First-principles data

Calculations on BaY (Cmmm) with WC yield a V/N of 38.8 Å3/atom.